Calculated properties

## Hg4MnTe5 (I-4)
r²SCAN+rVV10 results
calculated electronic band gap: 0.27 eV

## ZnMnO₂ (I4̄2d)
LDA results
highest magnetic moment on any atom: 3.51 Bohr magnetons
Js: 0.00 T
magnitude of the spin polarisation of the Fermi-level density of states: 0.0 %
E(lowest non-FM order) − E(FM): -334 meV per magnetic atom